First-principles data

* gas-phase dissociation TaCl5(py) → TaCl5 + pyridine, py: pyridine: B2GP-PLYP-D3(BJ)//ωB97X-D3(BJ) (remark: not checked against measurements) bond dissociation energy D_0 1.41 eV
* AuCl(C2H4)(g) dissociating to AuCl(g) and C2H4(g): ωB97M-V//ωB97X-D3(BJ) (remark: not checked against measurements) bond dissociation energy D_0 2.00 eV